Computed values

| compound | space group | theory | E$_f$ [eV per atom] |
|---|---|---|---|
| LaFeIrSi2 | I-4m2 | r²SCAN+rVV10 | -0.79 |